DFT results

| Formula | Symmetry | System | Method | Remark | Surface energy [J/m²] |
|---|---|---|---|---|---|
| ordered Ge$_{0.5}$Si$_{0.5}$O$_{2}$ | I$\bar{4}$ | (123)-oriented surface | DFT-r2SCAN | may be polar | 1.73 |
| Al$_{9}$Ir$_{2}$Sr | I4$_{1}$/amd | (112)-oriented surface | DFT-r2SCAN | - | 1.04 |
| Ni$_{4}$La$_{2}$GeSb$_{3}$ | P4mm | (112)-oriented surface, non-spin-polarized | DFT-r2SCAN | - | 0.90 |
| Ba3Au4Sb4 | Immm | (121) surface | r²SCAN+rVV10 | - | 0.55 |
| NbO | Pm-3m | (310) surface | DFT-r2SCAN | - | 1.98 |
| CoCa$_{16}$Si$_{7}$O$_{32}$ | P1 | (101)-oriented surface | DFT-r2SCAN | - | 1.01 |
| Bi$_{4}$Pt$_{3}$Te$_{2}$ | P31m | (0001)-oriented surface | r²SCAN+D4 | - | 0.39 |
| Ca$_{7}$Zr$_{8}$SbB$_{16}$O$_{48}$ | P$\bar{1}$ | (01$\bar{1}$)-oriented surface | DFT-r2SCAN | - | 0.72 |
| ZnSnSbP | Cc | (11-1) surface | DFT-r2SCAN | - | 0.61 |
| MoCu$_{2}$O$_{4}$ | I4$_{1}$/amd | (100)-oriented surface | DFT-r2SCAN | - | 0.29 |
| AlIrSr$_{2}$ | R3m | (0001)-oriented surface | DFT-r2SCAN | - | 0.29 |
| Cu$_{4}$ScLa | P6/mmm | (20$\bar{2}$3)-oriented surface | DFT-r2SCAN | - | 1.27 |
| Sn$_{2}$Ag$_{2}$Ba | I4/mmm | (102)-oriented surface | DFT-r2SCAN | - | 0.67 |
| Mn$_{2}$Hf | P6$_{3}$/mmc | (10$\bar{1}$2)-oriented surface | DFT-r2SCAN | - | 2.17 |
| ReCd7In16Ge8As32 | I-42m | (112) surface | r²SCAN+rVV10 | - | 0.79 |
| Ag2BeSiO4 | I-4 | (101) surface, another cut | DFT-r2SCAN | may be polar | 0.90 |